AlPtSi [F-43m, cubic], on the lattice of PtGaSi; PBEsol; λe-ph 0.520; mean free path of electrons at room temperature 9.578 nm
NiMoSi [Imma, orthorhombic]; r2SCAN; λe-ph 0.483; mean free path of electrons at room temperature 3.815 nm
ZrNbWAl9 [Fmm2]; PBEsol (remark: doubtful); λe-ph 0.108; mean free path of electrons at room temperature 18.65 nm
Zr2CS MAX phase, -1.5% biaxial strain in the (10-10) plane; PBEsol; λe-ph 0.144; mean free path of electrons at room temperature 21.91 nm
AlPd2Ga [Cmcm]; r2SCAN; λe-ph 0.621; mean free path of electrons at room temperature 7.520 nm
AlWMo2 [Fm-3m, cubic]; PBEsol (remark: doubtful: two programs disagree under PBEsol); λe-ph 0.560
PdHf [Cmcm, orthorhombic]; r2SCAN; λe-ph 0.454; mean free path of electrons at room temperature 5.699 nm
Y2Pt2In [Immm]; r2SCAN; λe-ph 0.481; mean free path of electrons at room temperature 6.224 nm
TiWTa2 [Fm-3m, cubic], on the lattice of Ta2WRu; PBEsol; λe-ph 0.895; mean free path of electrons at room temperature 2.975 nm
AgCu2 [Cmcm, orthorhombic], on the lattice of Cu2In; r2SCAN; λe-ph 0.267; mean free path of electrons at room temperature 18.42 nm
WHf [P21/m, monoclinic], on the lattice of TiW; r2SCAN; λe-ph 0.638; mean free path of electrons at room temperature 4.794 nm
SnCuBa [Imm2, orthorhombic], on the lattice of BaAgSn; r2SCAN (remark: doubtful); λe-ph 0.274; mean free path of electrons at room temperature 12.08 nm